Within GGA-PBEsol, Hf2PtNiGe2 [P-4m2] is found to have an elastic stiffness constant C33 of 245.4 GPa, an elastic stiffness constant C44 of 87.36 GPa, a Poisson's ratio (Hill) of 0.296, a longitudinal acoustic velocity (polycrystalline average) of 4.681 km/s, a transverse acoustic velocity vT in polycrystalline form of 2.522 km/s and a θD from the mean sound velocity of 322.0 K. MoNb2W3 [P4/mmm] was studied in HSE06 hybrid DFT, where its elastic stiffness constant C33 equals 478.2 GPa, its elastic stiffness constant C44 equals 96.20 GPa, its Poisson's ratio (Hill) equals 0.313, its longitudinal acoustic velocity (polycrystalline average) equals 5.510 km/s, its transverse acoustic velocity vT in polycrystalline form equals 2.874 km/s and its θD from the mean sound velocity equals 377.4 K. Within GGA-PBEsol, CaIn2Si2 [P-3m1] is found to have an elastic stiffness constant C33 of 70.22 GPa, an elastic stiffness constant C44 of 27.75 GPa, a ħω_p (directional average) of 2.695 eV, a ħω_p,ab of 2.971 eV, a Drude plasma frequency for light polarized along c of 2.032 eV and a bulk resistivity × MFP, directional mean of 46.77 10⁻¹⁶ Ω m². Within GGA-PBEsol, CuAg2Sn [I4/mmm] is found to have an elastic stiffness constant C33 of 134.5 GPa, an elastic stiffness constant C44 of 28.16 GPa and a Poisson's ratio (Hill) of 0.417. TiRhSi [P6_3/mmc] was studied in GGA-PBEsol, where its elastic stiffness constant C33 equals 269.6 GPa, its elastic stiffness constant C44 equals 41.12 GPa, its ħω_p (directional average) equals 5.808 eV, its ħω_p,ab equals 4.240 eV, its Drude plasma frequency for light polarized along c equals 8.077 eV and its bulk resistivity × MFP, directional mean equals 7.898 10⁻¹⁶ Ω m². Within GGA-PBEsol, α-B [R-3m] (at 2.5 GPa) is found to have an elastic stiffness constant C33 of 626.8 GPa, an elastic stiffness constant C44 of 207.5 GPa, a Poisson's ratio (Hill) of 0.149, a longitudinal acoustic velocity (polycrystalline average) of 14.13 km/s, a transverse acoustic velocity vT in polycrystalline form of 9.070 km/s and a θD from the mean sound velocity of 1545 K. Measurements on B (phase not stated) at ambient pressure find a Poisson's ratio of 0.2, a longitudinal speed of sound of 14.2 km/s (ceramic, ultrasonic velocity), a transverse speed of sound of 9 km/s and a Debye temperature of 1220 K (calorimetric, fit at T near theta/2). LaIr3Pt2 [P6/mmm] was studied in HSE06 hybrid DFT, where its elastic stiffness constant C33 equals 448.4 GPa, its elastic stiffness constant C44 equals 115.1 GPa, its Poisson's ratio (Hill) equals 0.304, its longitudinal acoustic velocity (polycrystalline average) equals 4.639 km/s, its transverse acoustic velocity vT in polycrystalline form equals 2.462 km/s and its θD from the mean sound velocity equals 313.4 K. Within r2SCAN meta-GGA, stannite Cu2HgSiTe4 [I-42m] is found to have an elastic stiffness constant C33 of 70.93 GPa, an elastic stiffness constant C44 of 33.46 GPa, a Poisson's ratio (Hill) of 0.304, a longitudinal acoustic velocity (polycrystalline average) of 3.656 km/s, a transverse acoustic velocity vT in polycrystalline form of 1.940 km/s and a θD from the mean sound velocity of 212.5 K. Within GGA-PBEsol, Cs2Mg2PAs [P4mm] is found to have an elastic stiffness constant C33 of 23.05 GPa, an elastic stiffness constant C44 of 13.87 GPa, a Poisson's ratio (Hill) of 0.184, a longitudinal acoustic velocity (polycrystalline average) of 3.362 km/s, a transverse acoustic velocity vT in polycrystalline form of 2.093 km/s and a θD from the mean sound velocity of 223.1 K. Within GGA-PBEsol, NbNi2Al [P6_3/mmc] is found to have an elastic stiffness constant C33 of 375.2 GPa, an elastic stiffness constant C44 of 74.96 GPa, a Poisson's ratio (Hill) of 0.299, a longitudinal acoustic velocity (polycrystalline average) of 6.553 km/s, a transverse acoustic velocity vT in polycrystalline form of 3.509 km/s and a θD from the mean sound velocity of 492.9 K. When NbNi2Al (Heusler, Fm-3m) is measured, the Debye temperature is 300 K. Y2ZrAl6 [P6/mmm] was studied in GGA-PBEsol, where its elastic stiffness constant C33 equals 128.2 GPa, its elastic stiffness constant C44 equals 84.86 GPa, its Poisson's ratio (Hill) equals 0.192, its longitudinal acoustic velocity (polycrystalline average) equals 6.715 km/s, its transverse acoustic velocity vT in polycrystalline form equals 4.148 km/s and its θD from the mean sound velocity equals 506.9 K. Within GGA-PBEsol, LaCuZnGa2 [I-4m2] is found to have an elastic stiffness constant C33 of 129.7 GPa, an elastic stiffness constant C44 of 50.94 GPa, a ħω_p (directional average) of 5.426 eV, a ħω_p,ab of 5.173 eV, a Drude plasma frequency for light polarized along c of 5.901 eV and a bulk resistivity × MFP, directional mean of 12.81 10⁻¹⁶ Ω m².